DFT results

Q: What does r2SCAN+rVV10 give for wurtzite Al₀.₇₅Sc₀.₂₅N doped with 8.33% Gd on the cation sites (fully relaxed, single Al₃₂Sc₁₂Gd₄N₄₈ SQS)?
A: The mass density ρ is 3.965 g/cm^3, the effective polar phonon frequency normal to the c axis is 588 cm⁻¹ and the effective polar phonon frequency for E ∥ c is 475 cm⁻¹.